First-principles data

When Hf6RuS (hafnium ruthenium sulfide) in P-1 is calculated with PBEsol, the near-Fermi-level density of states (DOS, window half-width ≈ 0.4 eV) is 0.657 states/eV per atom.
When Hf5Zr3C8 in P3m1 is calculated with HSE06, the near-Fermi-level density of states (DOS, window half-width ≈ 0.4 eV) is 0.156 states/eV per atom.
When intermetallic Pt2Ga2Al in P-3m1 is calculated with r2SCAN-L, the near-Fermi-level density of states (DOS, window half-width ≈ 0.4 eV) is 0.200 states/eV per atom.
We ran PBEsol on a neutral Ta vacancy (site 1 of 2) in ZrTa3C4 in I4/mmm (40-atom cell) and found that its near-Fermi-level density of states (DOS, window half-width ≈ 0.4 eV) is 0.264 states/eV per atom.
We ran PBEsol on neutral interstitial C in delafossite PdCoO2 (28-atom cell) and found that its near-Fermi-level density of states (DOS, window half-width ≈ 0.4 eV) is 0.308 states/eV per atom.
We ran LDA on Pb on the Cr site in A15 Cr3Ge (1 in 24) and found that its near-Fermi-level density of states (DOS, window half-width ≈ 0.4 eV) is 0.844 states/eV per atom.
When intermetallic Zr3Pt4 in R-3 is calculated with PBEsol, the near-Fermi-level density of states (DOS, window half-width ≈ 0.4 eV) is 0.653 states/eV per atom.
When Al on the In site in InTe (indium telluride) in Fm-3m (1 in 16) is calculated with r2SCAN+SOC, the near-Fermi-level density of states (DOS, window half-width ≈ 0.4 eV) is 0.426 states/eV per atom.
We ran r²SCAN on Br4 O1 Tl1 W1 in P-1 and found that its near-Fermi-level density of states (DOS, window half-width ≈ 0.4 eV) is 0.569 states/eV per atom.
When a neutral Nb-site vacancy (next to 8 Mn) in intermetallic Nb4Mn3Fe in Pmmm (32-atom cell) is calculated with PBEsol, the near-Fermi-level density of states (DOS, window half-width ≈ 0.4 eV) is 0.734 states/eV per atom, the total magnetic moment per cell is 0.000 Bohr magnetons and the maximum spin magnetic moment on a single atom is 0.000 Bohr magnetons.
When Fe13Ge3 in Pm-3m is calculated with r²SCAN, the near-Fermi-level density of states (DOS, window half-width ≈ 0.4 eV) is 0.667 states/eV per atom, the spin polarisation near the Fermi level is -42.19 % and the maximum spin magnetic moment on a single atom is 2.763 Bohr magnetons.
When Mn on the Au site in L12 AuCu3 in Pm-3m (1 in 8) is calculated with r²SCAN, the near-Fermi-level density of states (DOS, window half-width ≈ 0.4 eV) is 0.297 states/eV per atom, the spin polarisation near the Fermi level is -5.07 %, the total magnetic moment per cell is 3.978 Bohr magnetons and the maximum spin magnetic moment on a single atom is 4.030 Bohr magnetons.
When a neutral Zn vacancy in LaIrZn in Pnma (24-atom cell) is calculated with HISS, the near-Fermi-level density of states (DOS, window half-width ≈ 0.4 eV) is 0.379 states/eV per atom.
We ran TM on Hf substituting for Fe in L12 Ni3Fe in Pm-3m (1 in 8) and found that its near-Fermi-level density of states (DOS, window half-width ≈ 0.4 eV) is 0.745 states/eV per atom, its spin polarisation near the Fermi level is -54.88 %, its total magnetic moment per cell is 34.89 Bohr magnetons and its maximum spin magnetic moment on a single atom is 3.008 Bohr magnetons.
We ran r²SCAN on Co substituting for Ni (site 3 of 5) in Ni12AlAs3 in P4/mmm (8.33% Co) and found that its near-Fermi-level density of states (DOS, window half-width ≈ 0.4 eV) is 0.677 states/eV per atom, its spin polarisation near the Fermi level is -0.30 %, its total magnetic moment per cell is 2.224 Bohr magnetons and its maximum spin magnetic moment on a single atom is 1.318 Bohr magnetons.
We ran HSE12 on P on the O site in hexagonal ZrO (1 in 18) and found that its near-Fermi-level density of states (DOS, window half-width ≈ 0.4 eV) is 0.066 states/eV per atom.
We ran r2SCAN+SOC on Se on the O site (site 1 of 4) in Ba2Nb5O9 (barium niobium oxide) in P4/mmm (1 in 18) and found that its near-Fermi-level density of states (DOS, window half-width ≈ 0.4 eV) is 0.245 states/eV per atom.
We ran r²SCAN on Pt substituting for Au (5-fold site) in BaAu2GaAl in Cmme (1 in 12) and found that its near-Fermi-level density of states (DOS, window half-width ≈ 0.4 eV) is 0.529 states/eV per atom.
When a neutral In antisite on the Nb site (site 5 of 5) in Nb12InSb3 (niobium indium antimonide) in Pmmm (32-atom cell) is calculated with HSE06 (remark: doubtful: the average over energy may be far from the value at the Fermi level itself, and can even change the other way), the near-Fermi-level density of states (DOS, window half-width ≈ 0.4 eV) is 0.533 states/eV per atom.
We ran r²SCAN on neutral interstitial C in W3GaAl3Ge2 (tungsten gallium aluminum germanide) in C2 (27-atom cell) and found that its near-Fermi-level density of states (DOS, window half-width ≈ 0.4 eV) is 0.362 states/eV per atom.
When Pb on the Mo site in beta-MoGe2 (20% Pb) is calculated with PBEsol, the near-Fermi-level density of states (DOS, window half-width ≈ 0.4 eV) is 0.443 states/eV per atom.
We ran BEEF-vdW on PtNiPb2O6 (platinum nickel lead oxide) in R3 (remark: not the ground state) and found that its near-Fermi-level density of states (DOS, window half-width ≈ 0.4 eV) is 0.331 states/eV per atom, its spin polarisation near the Fermi level is -25.59 % and its maximum spin magnetic moment on a single atom is 1.435 Bohr magnetons.
When As4 Mo1 P4 Ta3 in Cm is calculated with optB88-vdW, the near-Fermi-level density of states (DOS, window half-width ≈ 0.4 eV) is 0.300 states/eV per atom.
When intermetallic MgGa5 in R32 is calculated with HSE12s, the near-Fermi-level density of states (DOS, window half-width ≈ 0.4 eV) is 0.345 states/eV per atom.
When a neutral Au interstitial in Sr2Au3Sn4Ge in P-4m2 (30-atom cell) is calculated with TASK, the near-Fermi-level density of states (DOS, window half-width ≈ 0.4 eV) is 0.286 states/eV per atom.
We ran PBEsol on Zn on the Mg site in MgLaNi2P2 (magnesium lanthanum nickel phosphide) in P-3m1 (1 in 4) and found that its near-Fermi-level density of states (DOS, window half-width ≈ 0.4 eV) is 0.461 states/eV per atom.
When Al8 C11 Cl1 Ta4 Ti16 in R3m is calculated with HSE06, the near-Fermi-level density of states (DOS, window half-width ≈ 0.4 eV) is 0.279 states/eV per atom.
When a neutral Ru-site vacancy (next to 4 Al, 3 Ta and 1 Ti) in intermetallic Ti2TaRu6Al3 in P-3m1 (36-atom cell) is calculated with HSE06, the near-Fermi-level density of states (DOS, window half-width ≈ 0.4 eV) is 0.427 states/eV per atom.
We ran PBEsol on a neutral Ti-site vacancy (6-fold site) in Ti6AuAs2 (titanium gold arsenide) in P31m (27-atom cell) and found that its near-Fermi-level density of states (DOS, window half-width ≈ 0.4 eV) is 0.900 states/eV per atom.
When a neutral P-on-Ge antisite in CaRh2GeP in I4mm (25-atom cell) is calculated with HSE06, the near-Fermi-level density of states (DOS, window half-width ≈ 0.4 eV) is 0.364 states/eV per atom.
When Ta substituting for Sc in YScPd in P31m (1 in 9) is calculated with r2SCAN+SOC, the near-Fermi-level density of states (DOS, window half-width ≈ 0.4 eV) is 0.943 states/eV per atom.
When SrAu10Zn2 in P-1 is calculated with r²SCAN, the near-Fermi-level density of states (DOS, window half-width ≈ 0.4 eV) is 0.270 states/eV per atom.